crystal  case  functional  remark  instantaneous slab kinetic energy (t = 1.1 fs) [eV]  instantaneous slab kinetic energy (t = 8.3 fs) [eV]  instantaneous slab kinetic energy (t = 15 fs) [eV]  instantaneous slab kinetic energy (t = 22.4 fs) [eV]  instantaneous slab kinetic energy (t = 23.7 fs) [eV]  instantaneous slab kinetic energy (t = 32 fs) [eV]
uncovered W(110) substrate  one impact of a neutral 5 eV F atom, normally incident, aimed 0.87 Å from a top-layer W atom and 0.84 Å from one 2.1 Å deep, substrate temperature 0 K, depths relative to the highest substrate atom, negative above it  r²SCAN molecular dynamics  one trajectory, not a mean  0.00  0.01  0.03  0.25  0.52  1.64